Simulation summary

Formula, Functional, Remark, Hopping rate per path in the easiest direction at 25 °C [s⁻¹], Hopping rate per path in the easiest direction at 100 °C [s⁻¹], Hopping rate per path in the easiest direction at 250 °C [s⁻¹], Hopping rate per path in the easiest direction at 400 °C [s⁻¹]
"a single Si adatom on bare NiSi(010), in the setting Pnma, whose b is the shortest axis", transition-state theory on RPBE with r2SCAN+rVV10's prefactor, "the same calculation in r2SCAN+rVV10 missed its lab check on barriers; the thin slab distorts; the surface is metastable, as it has a lower form", 0.00016, 0.35, 2200, 290000